DFT results

With DD-r²SCAN, we obtain for Ga on Si's site next to vanadium (V, which isn't a vacancy) on Si's site in 4H-SiC [P63mc] (in its lowest form at each charge) (remark: the pair may not be bound; not checked against measurements) a defect relaxation volume in charge state -2 at E_F = E_VBM of 11.1 Å³, a relaxation volume ΔV_rel of the -2 charge state, Fermi energy at the conduction band edge of 10.1 Å³, a biaxial strain coefficient of the formation energy ((001) plane, tensile strain positive) in charge state -2, Fermi energy at the valence-band maximum of -274 meV/% and a strain derivative of the defect formation energy under uniaxial tension along [100], charge state -2, Fermi level at the VBM of -109 meV/%. With HSE06, we obtain for a germanium–nitrogen defect pair (Ge_Al–N_O) in sapphire (aluminum oxide) (in its lowest form at each charge) (remark: not checked against measurements) a defect relaxation volume in charge state +1 at E_F = E_VBM of 3.8 Å³ and a relaxation volume ΔV_rel of the +1 charge state, Fermi energy at the conduction band edge of 12.0 Å³. Calculations on an aluminum–gallium defect pair (Al_Mg–Ga_Mg) in magnesia (in its lowest form at each charge) with r²SCAN (remark: the pair may not be bound; not checked against measurements) yield a defect relaxation volume in charge state +2 at E_F = E_VBM of -2.1 Å³, a relaxation volume ΔV_rel of the +2 charge state, Fermi energy at the conduction band edge of 17.5 Å³, a (dE_f/dε_∥)_min over orientations, (001) biaxial strain, tension positive, q = +2, E_F = E_VBM of 26 meV/%, a largest (most positive) strain derivative of the formation energy among defect orientations, (001) biaxial tension, charge state +2, Fermi level at the valence band maximum of 32 meV/%, a lowest slope of formation energy vs. tensile strain among defect orientations, uniaxial stress along [110], charge +2, Fermi level at the valence band maximum of 6 meV/% and a maximum strain derivative of the defect formation energy over orientations, uniaxial tension along [110], charge state +2, Fermi level at the VBM of 18 meV/%. Calculations on Al on Zn's site next to a vacancy of Zn in zinc-blende ZnS [F-43m] (in its lowest form at each charge) with DD-r²SCAN (remark: not checked against measurements) yield a defect relaxation volume in charge state -1 at E_F = E_VBM of -8.8 Å³, a relaxation volume ΔV_rel of the -1 charge state, Fermi energy at the conduction band edge of -18.6 Å³, a (dE_f/dε_∥)_min over orientations, (001) biaxial strain, tension positive, q = -1, E_F = E_VBM of 29 meV/%, a largest (most positive) strain derivative of the formation energy among defect orientations, (001) biaxial tension, charge state -1, Fermi level at the valence band maximum of 38 meV/%, a lowest slope of formation energy vs. tensile strain among defect orientations, uniaxial stress along [110], charge -1, Fermi level at the valence band maximum of 12 meV/% and a maximum strain derivative of the defect formation energy over orientations, uniaxial tension along [110], charge state -1, Fermi level at the VBM of 19 meV/%. Calculations on a gold atom occupying an indium lattice site in indium(III) phosphide (in its lowest form at each charge) with DD-r²SCAN (remark: the spin is unsure) yield a V_rel (q = 0) of -8.1 Å³, a (dE_f/dε_∥)_min over orientations, (001) biaxial strain, tension positive, q = 0 of -4 meV/%, a maximum dE_f/dε over defect orientations for biaxial tensile strain in the (001) plane, charge state 0 of 51 meV/%, a rate of change of the formation energy with uniaxial-stress tensile strain along [110], q = 0, lowest value over orientations of -35 meV/% and a dE_f/dε for uniaxial stress ∥ [110] (ε > 0 in tension, q = 0, max. over orientations) of 31 meV/%. With HSE06, we obtain for a titanium–zirconium defect pair (Ti_Al–Zr_Al) in aluminum nitride (in its lowest form at each charge) (remark: not checked against measurements) a V_rel (q = 0) of 12.7 Å³, a dE_f/dε for biaxial strain in the (001) plane, tension positive, q = 0 of -427 meV/%, a rate of change of the formation energy with uniaxial-stress tensile strain along [100], q = 0, lowest value over orientations of -156 meV/% and a dE_f/dε for uniaxial stress ∥ [100] (ε > 0 in tension, q = 0, max. over orientations) of -150 meV/%. Calculations on a scandium–hydrogen defect pair (Sc_Hf–H_i) in HZO [Pc] (an ordered alloy, in its lowest form at each charge) with DD-r²SCAN (remark: not checked against measurements) yield a defect relaxation volume in charge state +1 at E_F = E_VBM of 2.2 Å³ and a relaxation volume ΔV_rel of the +1 charge state, Fermi energy at the conduction band edge of 4.3 Å³. With r²SCAN, we obtain for a nitrogen–sulfur defect pair (N_C–S_C) in carbon [Fd-3m] (in its lowest form at each charge) a defect relaxation volume in charge state +1 at E_F = E_VBM of 9.5 Å³, a relaxation volume ΔV_rel of the +1 charge state, Fermi energy at the conduction band edge of 10.4 Å³, a biaxial strain coefficient of the formation energy ((001) plane, tensile strain positive) in charge state +1, Fermi energy at the valence-band maximum of -479 meV/%, a lowest slope of formation energy vs. tensile strain among defect orientations, uniaxial stress along [110], charge +1, Fermi level at the valence band maximum of -344 meV/% and a maximum strain derivative of the defect formation energy over orientations, uniaxial tension along [110], charge state +1, Fermi level at the VBM of -130 meV/%.